At the r2SCAN+rVV10 level, a surface O atom (bonded to Ta, and to Ta of the adsorbate; 0.1 Å below the adsorbate-free surface's top heavy atom; one of 2 alike) beside the adsorbed product of the step O-H* + O-TaCl4* → (O)2TaCl3* + HCl (earlier: TaCl5 binds at O-H and loses Cl as HCl) on amorphous Ta2O5 with 4.7 OH per nm² (coverage 0.79 per nm²) (remark: one small patch, and a learned potential made the glass; the surface is metastable, as it has a lower form; the product may have lower forms) shows a d(O–Ta) of 1.91 Å and a substrate–adsorbate bond distance d(O–Ta) of 1.94 Å.